Simulation summary

Compound & Symmetry & Case & Functional & Average surface energy [J m⁻²] & Azimuthally averaged mean surface stress (tensile > 0) [N/m] \\
\hline
Pt$_{4}$AlSi$_{3}$ (011) surface & Pm & top layer 2 Si, then 2 Pt and, on the other side, top layer AlSi, then 2 Pt & DFT-r2SCAN & 1.43 & 0.2 \\